Simulation summary

Compound; Space group; Case; Method; Remark; Result
lead selenide; -; isolated sheet, bilayer, one layer rotated by 180°, Pb at the hollow site; HSE06 hybrid DFT; doubtful; ionization potential (IP) 6.3 eV
4H-Ag; P63/mmc; -; DFT-LDA; -; electronic density of states near the Fermi level (within about 0.4 eV) 0.280 states/eV per atom
Zr2Ta2Si3Ge; Pm; -; DFT (PBE); -; formation enthalpy -0.4 eV atom⁻¹
Cd3MgS4; P-43m, cubic; -; DFT (PBE); -; me* 0.17 m₀
ScGe2SbS5; -; isolated sheet; r²SCAN+rVV10; -; formation enthalpy -0.8 eV atom⁻¹
WS2; -; sheet; HSE06 hybrid DFT; -; ionization potential (IP) 6.1 eV
Pb2ZrRuO6; R3m; -; r2SCAN meta-GGA; -; net magnetic moment μ 0.2 μB per atom
CdMgZn2Se2S2; Cmm2; 1 + 1 superlattice; GLLB-SC; -; mh* (harmonic average over directions) 0.457 m₀
TaTiC; Cmmm, orthorhombic; -; PET-OMat-S (machine-learned potential); -; formation enthalpy -0.6 eV atom⁻¹
ZnMgCd2Te4; P2221, orthorhombic; 2/2 superlattice; PET-OMat-S (machine-learned potential); -; formation enthalpy -0.6 eV atom⁻¹
InCuAuAg; Pmm2, orthorhombic; 1/1 superlattice; DFT (PBE); -; formation enthalpy 0.0 eV atom⁻¹
zirconium disulfide; -; isolated sheet, bilayer, 180° twist, S on top of S; PBE+rVV10L; -; electron affinity (EA) 5.5 eV